First-principles data

According to r²SCAN on r²SCAN+rVV10 geometries, a substrate-free Hf0.5Zr0.5O2 film 6 cation layers thick, cut parallel to the (001) plane of the monoclinic P21/c crystal (Hf and Zr in alternate planes, 2×1 cell, bare, doped with 1 Ge for Hf per 53 Å² cell, dopants in the second cation layer at the face with the lower vacuum level before doping) (remark: the same calculation in r2SCAN+rVV10 missed its lab check) has a Ge segregation energy relative to the film centre, negative when favourable of -0.093 eV per Ge.